We ran mBEEF on HgAl4As4Se (R3m) and found that its average electron effective mass is 0.14 m₀.

When beta-GaS (P63/mmc) is calculated with r2SCAN+D3(BJ), the average electron effective mass is 0.45 m₀.

When C16H4Cl4N4 (P-1) is calculated with r2SCAN+D3(BJ) (remark: doubtful), the average electron effective mass is 4.15 m₀.

When CdZn6Se7 (R3m) is calculated with r2SCAN+D3(BJ), the average electron effective mass is 0.12 m₀.